First-principles data

According to r2SCAN meta-GGA, Ag2C3Se3 (space group P-1) has an energy of formation of 0.21 eV per atom.
At the r2SCAN meta-GGA level, Ir4YB4 (space group P42/n) shows an energy of formation of -0.62 eV per atom.
According to r2SCAN meta-GGA, Ti4C2ON (space group R-3m) has an energy of formation of -1.72 eV per atom.
According to r2SCAN+rVV10, ZnCsPO4 (space group Pna21) has an energy of formation of -2.35 eV per atom.
According to r2SCAN meta-GGA, orthorhombic NiGe (space group Pnma) has an energy of formation of -0.26 eV per atom.
At the r2SCAN meta-GGA level, Ga2Co5Tc (space group I4/mmm) shows an energy of formation of -0.02 eV per atom.
According to HSE06+D3, Cu3SiSe4 (space group I-42m) has an energy of formation of -0.32 eV per atom.
According to r2SCAN meta-GGA, SnCaBa (space group Pnma) has an energy of formation of -0.83 eV per atom.
At the r2SCAN meta-GGA level, Sc2Sr2O5 (space group C2/m) shows an energy of formation of -3.42 eV per atom.
According to HSE06 hybrid DFT, Sr3Fe3NbSi2O14 (space group P321) has an energy of formation of -2.66 eV per atom.
At the r2SCAN meta-GGA level, Al3ZnZr2 (space group Cmmm) shows an energy of formation of -0.50 eV per atom.
According to HSE06 hybrid DFT, Cu2CdSiTeS3 (space group Cm) has an energy of formation of -0.54 eV per atom.
At the r2SCAN meta-GGA level, HfZr5N3 (space group C2/m) shows an energy of formation of -1.37 eV per atom.
According to r2SCAN+rVV10, AlZnSbTe (space group P3m1) has an energy of formation of -0.37 eV per atom.
According to r2SCAN+U, V4YGd3O16 (space group C222) has an energy of formation of -3.19 eV per atom.
According to r2SCAN meta-GGA, InEuLi4 (space group I4/mmm) has an energy of formation of -0.04 eV per atom.
According to r2SCAN meta-GGA, olivine-type GaYCaO4 (space group Pnma) has an energy of formation of -3.10 eV per atom.
According to r2SCAN meta-GGA, Hf4BN2 (space group Cmcm) has an energy of formation of -1.36 eV per atom.
At the r2SCAN+rVV10 level, AuCs4Cl3 (space group Cmmm) shows an energy of formation of -1.78 eV per atom.
According to r2SCAN meta-GGA, Al4GaFe7 (space group P4/mmm) has an energy of formation of -0.12 eV per atom.
According to HSE06 hybrid DFT, ordered SnSe0.75S0.25 (space group R3m) has an energy of formation of -0.39 eV per atom.
At the HSE06+D3 level, SnLaO (space group P4/nmm) shows an energy of formation of -2.34 eV per atom.
According to r2SCAN meta-GGA, Zn3NiY3Ge2 (space group P-62m) has an energy of formation of -0.71 eV per atom.
According to r2SCAN meta-GGA, AlSr2O3Br (space group P4/nmm) has an energy of formation of -3.04 eV per atom.